Computed values

With PBEsol, we obtain for the (110) surface of Al4Pt2RhRu in #99 (8.7 Å thick) a surface energy of 1.7 J/m². Calculations on the (110) surface of Co3Ni2Si5 in #123 (3.9 Å thick) with PBEsol yield a surface energy of 1.2 J/m². Calculations on the (100) surface of CdHg2S3 in #119 (8.3 Å thick) with WC (remark: doubtful: it includes the strain energy of another functional's geometry) yield a surface energy of 0.3 J/m². With MACE-MPA-0+D3(BJ) (machine-learned potential), we obtain for the (010) surface of BaN3W in #12 (5.8 Å thick) a surface energy of 1.0 J/m². Calculations on the (010) surface of BCo2Fe in #62 (9.8 Å thick) with MACE-MPA-0 (machine-learned potential) yield a surface energy of 2.9 J/m². Calculations on the (11-20) surface of CoRu2 in #187 (7.9 Å thick) with HSEsol (remark: doubtful: it includes the strain energy of another functional's geometry) yield a surface energy of 2.8 J/m². With r²SCAN+rVV10, we obtain for the (010) surface of As2NNi2Sr2 in #12 (7.9 Å thick) a surface energy of 1.2 J/m². Calculations on the (100) surface of Rb2PdP2 in Cmcm (13.0 Å film) with MS0 (remark: doubtful: it includes the strain energy of another functional's geometry) yield a surface energy of 0.3 J/m². Calculations on the (110) surface of NSZr4 in #109 (8.4 Å thick) with MACE-MPA-0 (machine-learned potential) yield a surface energy of 1.5 J/m². With vdW-DF2, we obtain for the (10-11) surface of Co2Cu2Ni in #166 (8.5 Å thick) (remark: doubtful: it includes the strain energy of another functional's geometry) a surface energy of 1.8 J/m². With optPBE-vdW, we obtain for the (10-10) surface of MgPd4Sn2Y in #166 (4.0 Å thick) (remark: doubtful: it includes the strain energy of another functional's geometry) a surface energy of 1.2 J/m². Calculations on the (010) surface of Ga5NiSc6 in #65 (6.9 Å thick) with PET-OMat-S (machine-learned potential) yield a surface energy of 1.1 J/m².